Task: estimate the DFT-PBEsol result for Ta6PdPt in Pm-3, no. 200 ([111] axis strained uniaxially by -0.8%).
Answer: V/N 16.9 Å³ per atom

Q: What does DFT (r2SCAN) give for Ag3AuCd2O8 in P-1 (-3.6% biaxial strain in the (010) plane)?
A: The a-axis length is 5.687 Å, the lattice parameter b is 6.014 Å, the unit-cell parameter c is 6.276 Å, the ρ is 8.573 g/cm3, the average distance from each atom to its closest neighbor is 2.041 Å and the shortest center-to-vertex distance in the Ag coordination polyhedron is 1.984 Å.

Task: estimate the hybrid DFT (HSE06) result for Y2O in I41/amd, no. 141 (remark: doubtful: it includes the strain energy of another functional's geometry).
Answer: formation enthalpy -1.99 eV/atom

Task: estimate the DFT (LDA) result for Mn2FeSi in I4/mmm.
Answer: bulk modulus K 270 GPa

Task: estimate the rev-vdW-DF2 result for CN2OSe2 in P212121, no. 19 (under 4 GPa pressure) (remark: doubtful: the cell isn't fully relaxed).
Answer: V/N 15.0 Å³ per atom

Task: estimate the DFT (r2SCAN) result for Cd2HgZnTe4 in Cm, no. 8 ([001], [010] shear strain component = +4.5%).
Answer: electron effective mass m* 0.06 m_0

Task: estimate the PET-MAD-S 1.6 (machine-learned potential) result for Cs2SH2Br4 in I4/mmm, no. 139.
Answer: V/N 32.7 Å³ per atom

Task: estimate the vdW-DF-C09 result for Rh2FeSe6 in C2/m (remark: doubtful: the average over energy may be far from the value at the Fermi level itself, and can even change the other way).
Answer: DOS within ~0.2 eV of EF 0.362 states/eV per atom

Task: estimate the DFT-PBEsol result for wurtzite-kesterite Ag2ZnSiS4 ([001] axis strained uniaxially by +0.5%).
Answer: harmonic mean of the directional hole effective masses 0.788 m_0, strain energy 0.082 meV atom⁻¹ and uniaxial stress (tension positive) 0.287 GPa

Q: What does DFT (r2SCAN) give for MnCu4Hg5 in P4/mmm, no. 123 ((001) biaxial strain, ε = -2.4%)?
A: The DOS within ~0.2 eV of EF is 0.301 states/eV per atom, the spin polarization near the Fermi level is -8.39 %, the maximum atom-resolved spin moment is 4.119 Bohr magnetons and the average in-plane stress (tensile positive) is -1.974 GPa.

Task: estimate the GFN1-xTB (tight binding) result for NbSe2 in Pa-3.
Answer: DOS within ~0.4 eV of EF 2.273 states/eV per atom, VRH shear modulus G 23.31 GPa, Hill-averaged Young's modulus 62.37 GPa, energy relative to the 2H phase 9.20 meV atom⁻¹, νH 0.338 and longitudinal acoustic velocity (polycrystalline average) 3.647 km s⁻¹

Task: estimate the DFT (r2SCAN) result for SrMg2Ti2O7 in Cm, no. 8 (Cm ordered phase, 50% dissimilar pairs).
Answer: formation enthalpy -3.20 eV/atom